{"formula": "KBe2B3O7", "sg": "C2/c, monoclinic", "xc": "r²SCAN", "strongest Raman line [cm-1]": 357, "strongest Raman line percent of area": 16, "strongest Raman line efficiency [×10⁻⁹ per cm per sr]": 9.5, "total Raman efficiency [×10⁻⁹ per cm per sr]": 59, "mean electronic permittivity": 2.45}
{"formula": "Sr4PtO6", "sg": "R-3c", "xc": "r²SCAN", "strongest Raman line [cm-1]": 564, "strongest Raman line percent of area": 31, "strongest Raman line efficiency [×10⁻⁹ per cm per sr]": 300, "total Raman efficiency [×10⁻⁹ per cm per sr]": 980, "mean electronic permittivity": 4.25}
{"formula": "Ag2SiS3", "sg": "P21/c", "xc": "r²SCAN", "strongest Raman line [cm-1]": 405, "strongest Raman line percent of area": 36, "strongest Raman line efficiency [×10⁻⁹ per cm per sr]": 970, "total Raman efficiency [×10⁻⁹ per cm per sr]": 2700, "mean electronic permittivity": 5.81}
{"formula": "Y2HfO5", "sg": "Pnma, orthorhombic", "xc": "r²SCAN", "strongest Raman line [cm-1]": 367, "strongest Raman line percent of area": 16, "strongest Raman line efficiency [×10⁻⁹ per cm per sr]": 46, "total Raman efficiency [×10⁻⁹ per cm per sr]": 280, "mean electronic permittivity": 4.00}
{"formula": "LiH2PO4 (lithium dihydrogen phosphate)", "sg": "Pna2_1, orthorhombic", "xc": "r²SCAN", "strongest Raman line [cm-1]": 2693, "strongest Raman line percent of area": 14, "strongest Raman line efficiency [×10⁻⁹ per cm per sr]": 27, "total Raman efficiency [×10⁻⁹ per cm per sr]": 190, "mean electronic permittivity": 2.24}
{"formula": "MgInAlTe4", "sg": "I-4, tetragonal", "xc": "r2SCAN+rVV10 and r2SCAN", "strongest Raman line [cm-1]": 96, "strongest Raman line percent of area": 55, "strongest Raman line efficiency [×10⁻⁹ per cm per sr]": 7900, "total Raman efficiency [×10⁻⁹ per cm per sr]": 14000, "mean electronic permittivity": 7.07}
{"formula": "Li2B3O4F3", "sg": "P2_12_12_1, orthorhombic", "xc": "r²SCAN", "strongest Raman line [cm-1]": 768, "strongest Raman line percent of area": 13, "strongest Raman line efficiency [×10⁻⁹ per cm per sr]": 4.2, "total Raman efficiency [×10⁻⁹ per cm per sr]": 33, "mean electronic permittivity": 2.02}
{"formula": "Ba2PO3N", "sg": "Pnma, orthorhombic", "xc": "r²SCAN", "strongest Raman line [cm-1]": 1040, "strongest Raman line percent of area": 21, "strongest Raman line efficiency [×10⁻⁹ per cm per sr]": 61, "total Raman efficiency [×10⁻⁹ per cm per sr]": 290, "mean electronic permittivity": 3.62}
{"formula": "ScCo2Sn", "sg": "Fm-3m, cubic", "xc": "r²SCAN", "strongest Raman line [cm-1]": 187}
{"formula": "In6WO12", "sg": "R-3", "xc": "r²SCAN", "strongest Raman line [cm-1]": 819, "strongest Raman line percent of area": 24, "strongest Raman line efficiency [×10⁻⁹ per cm per sr]": 200, "total Raman efficiency [×10⁻⁹ per cm per sr]": 840, "mean electronic permittivity": 4.82}
{"formula": "Sr2Ti3O8", "sg": "C2/m", "xc": "r²SCAN", "strongest Raman line [cm-1]": 694, "strongest Raman line percent of area": 15, "strongest Raman line efficiency [×10⁻⁹ per cm per sr]": 120, "total Raman efficiency [×10⁻⁹ per cm per sr]": 810, "mean electronic permittivity": 4.35}
{"formula": "hexagonal close-packed rhenium", "xc": "r²SCAN", "strongest Raman line [cm-1]": 115}
{"formula": "Bi2O2(SO4)", "sg": "C2/c", "xc": "r²SCAN", "strongest Raman line [cm-1]": 75, "strongest Raman line percent of area": 19, "strongest Raman line efficiency [×10⁻⁹ per cm per sr]": 270, "total Raman efficiency [×10⁻⁹ per cm per sr]": 1400, "mean electronic permittivity": 4.84}
{"formula": "GaAl2Sb3", "sg": "Cc, monoclinic", "xc": "r2SCAN+rVV10 and r2SCAN", "strongest Raman line [cm-1]": 317, "strongest Raman line percent of area": 17, "strongest Raman line efficiency [×10⁻⁹ per cm per sr]": 950, "total Raman efficiency [×10⁻⁹ per cm per sr]": 5500, "mean electronic permittivity": 11.46}
{"formula": "CsAs4F13", "sg": "I-4", "xc": "r²SCAN", "strongest Raman line [cm-1]": 656, "strongest Raman line percent of area": 22, "strongest Raman line efficiency [×10⁻⁹ per cm per sr]": 70, "total Raman efficiency [×10⁻⁹ per cm per sr]": 320, "mean electronic permittivity": 2.27}
{"formula": "C24H20BNa", "sg": "I-42m", "xc": "r2SCAN+rVV10 and r2SCAN", "strongest Raman line [cm-1]": 79, "strongest Raman line percent of area": 17, "strongest Raman line efficiency [×10⁻⁹ per cm per sr]": 220, "total Raman efficiency [×10⁻⁹ per cm per sr]": 1300, "mean electronic permittivity": 2.79}
{"formula": "Ga2Se2S", "sg": "Cc, monoclinic", "xc": "r²SCAN", "strongest Raman line [cm-1]": 171, "strongest Raman line percent of area": 35, "strongest Raman line efficiency [×10⁻⁹ per cm per sr]": 1400, "total Raman efficiency [×10⁻⁹ per cm per sr]": 3900, "mean electronic permittivity": 6.21}
{"formula": "CaAgSb", "sg": "P6_3mc, hexagonal", "xc": "r2SCAN+rVV10 and r2SCAN", "strongest Raman line [cm-1]": 148, "strongest Raman line percent of area": 45, "strongest Raman line efficiency [×10⁻⁹ per cm per sr]": 8700, "total Raman efficiency [×10⁻⁹ per cm per sr]": 19000, "mean electronic permittivity": 13.72}
{"formula": "ZnGa4As4S", "sg": "R3m, rhombohedral", "xc": "r²SCAN", "strongest Raman line [cm-1]": 273, "strongest Raman line percent of area": 22, "strongest Raman line efficiency [×10⁻⁹ per cm per sr]": 1200, "total Raman efficiency [×10⁻⁹ per cm per sr]": 5700, "mean electronic permittivity": 10.08}
{"formula": "Au2(SeO3)2(SeO4)", "sg": "Cmc21", "xc": "r2SCAN+rVV10 and r2SCAN", "strongest Raman line [cm-1]": 528, "strongest Raman line percent of area": 22, "strongest Raman line efficiency [×10⁻⁹ per cm per sr]": 940, "total Raman efficiency [×10⁻⁹ per cm per sr]": 4200, "mean electronic permittivity": 4.35}
{"formula": "CdV2O6 (cadmium metavanadate)", "sg": "C2/m, monoclinic", "xc": "r²SCAN", "strongest Raman line [cm-1]": 984, "strongest Raman line percent of area": 21, "strongest Raman line efficiency [×10⁻⁹ per cm per sr]": 760, "total Raman efficiency [×10⁻⁹ per cm per sr]": 3500, "mean electronic permittivity": 4.34}
{"formula": "La2Mo2O9 (LAMOX)", "sg": "P1, triclinic", "xc": "r²SCAN", "strongest Raman line [cm-1]": 850, "strongest Raman line percent of area": 6, "strongest Raman line efficiency [×10⁻⁹ per cm per sr]": 130, "total Raman efficiency [×10⁻⁹ per cm per sr]": 2100, "mean electronic permittivity": 4.37}
{"formula": "PtGaTaO6", "sg": "P4_2nm, tetragonal", "xc": "r²SCAN", "strongest Raman line [cm-1]": 630, "strongest Raman line percent of area": 22, "strongest Raman line efficiency [×10⁻⁹ per cm per sr]": 590, "total Raman efficiency [×10⁻⁹ per cm per sr]": 2800, "mean electronic permittivity": 6.05}
{"formula": "Rh2As", "sg": "Fm-3m, cubic", "xc": "r²SCAN", "strongest Raman line [cm-1]": 220}